| Compound | Symmetry | System | Functional | Remark | Result |
|---|---|---|---|---|---|
| hexagonal close-packed Ru | - | -2.4% biaxial strain parallel to (11-20) | GGA-PBEsol | - | lowest optical phonon at the zone centre (negative if imaginary) 215.1 cm⁻¹ |
| Sn<sub>2</sub>BiNaO<sub>6</sub> | C2/m | - | GGA-PBE | - | calculated smallest direct gap 2.155 eV |
| AlInO<sub>3</sub> | R32 | - | GGA-PBE | - | volume 10.9 Å³ per atom |
| Mn<sub>2</sub>SrBaO<sub>5</sub> | Pmc2<sub>1</sub> | non-spin-polarized | GGA-PBE | - | energy relative to the ferromagnetic start 1350 meV per Mn atom |
| PdCo<sub>2</sub>Fe<sub>2</sub> | I4mm | - | MACE-MPA-0 (machine-learned potential) | doubtful: it relaxed to a cell whose proportions differ from the given one's by over 8% | formation energy 0.00 eV per atom |
| CdZnSe2 | P-4m2 | - | PBEsol+U | - | volume 25.0 Å³ per atom |
| GeO | - | atomically thin sheet | GGA-PBEsol | - | ionization energy 5.59 eV |
| ordered Hf<sub>0.5</sub>Zr<sub>0.5</sub>Se<sub>2</sub> | P-3m1 | +0.75% biaxial strain parallel to (0001) | PET-OMat-S+D3(BJ) (machine-learned potential) | without LO-TO splitting | highest zone-center phonon 261 cm⁻¹ |
| Ga<sub>2</sub>Zn | Fm-3m | - | r²SCAN | - | formation energy 0.03 eV per atom |
| Lu<sub>2</sub>LaSbO<sub>6</sub> | R32 | - | GGA-PBE | - | electron effective mass 0.59 electron masses |
| MnCl<sub>2</sub> | C2/m | +3% [010]/[100] shear strain | LDA+U | - | largest spin moment on one atom 4.569 μB |
| ordered Zr<sub>0.25</sub>Ti<sub>0.75</sub>O<sub>2</sub> | P2 | uniaxial strain ε = +1.6% along [001] | r²SCAN | doubtful | electron effective mass 3.90 electron masses |
| ZrHf<sub>2</sub>CN<sub>2</sub> | C2 | (001) plane strained biaxially by +2.4%, remaining dimensions unchanged | GGA-PBE | - | density of states within about 0.4 eV of the Fermi level 0.282 states/eV per atom; mean in-plane stress, positive in tension 13.03 GPa |
| Ru<sub>2</sub>B<sub>3</sub>C | Pmn2<sub>1</sub> | - | PET-OMat-S (machine-learned potential) | without LO-TO splitting | highest zone-center phonon 881 cm⁻¹ |
| HfGe<sub>2</sub>TiO<sub>8</sub> | C222 | - | GGA-PBE | - | volume 12.0 Å³ per atom |
| Zn<sub>3</sub>S<sub>2</sub>Se | P3m1 | - | DFT-LDA | - | formation energy -0.82 eV per atom |